Simulation summary

Crystal & Space group & Method & ΔH$_f$ [eV atom⁻¹] & lab value \\
\hline
tetragonal La$_2$NH$_3$ & I-42d & HSE & -0.9 & - \\
Lu5MgAl5SiO18 & Cm & r²SCAN & -3.4 & - \\
rhombohedral Y$_2$CTe & R-3m & r2SCAN+rVV10 & -1.1 & - \\
rhombohedral tellurium(VI) oxide & R-3c & r²SCAN & -0.9 & formation enthalpy = -348 kJ/mol (298 K) \\
hexagonal barium ruthenium trioxide & P6$_3$/mmc & r²SCAN & -2.0 & - \\
CuBe2P2N5 & C2221 & r²SCAN & -0.7 & - \\
monoclinic Sc$_2$Cr$_2$C$_3$ & C2/m & r²SCAN & -0.4 & - \\
orthorhombic Ga$_{11}$N$_{11}$HF & Pmn2$_1$ & HSE06+D3 & -0.8 & - \\
monoclinic Fe$_9$O$_{14}$ & P2$_1$/c & r2SCAN+U & -1.6 & - \\
monoclinic TlGa$_3$(BO$_3$)$_4$ & P2$_1$/c & r2SCAN+rVV10 & -2.2 & - \\
EuCu16Cd7Sn8Te24S8 & Cm & r2SCAN+rVV10 & -0.3 & - \\
PbLa2O4 & R-3m & r2SCAN+U & -3.0 & - \\
tetragonal ordered Hf$_{0.5}$Ti$_{0.5}$Fe & P4/mmm & r²SCAN & -0.1 & - \\
rhombohedral Ba$_2$BiAlO$_6$ & R-3m & r²SCAN & -2.4 & - \\
orthorhombic MgHf$_3$Zn$_2$Al$_{18}$ & Pmmm & r²SCAN & -0.2 & - \\
orthorhombic ZnGeI$_4$ & Cmcm & r²SCAN & -0.4 & - \\